Calculated properties

- KMnCl3 in Pm-3m: HISS calculated VBM–CBM gap 6.3 eV
- W3GaC2 in P63/mmc: DFT-r2SCAN average volume per atom 12 A^3/atom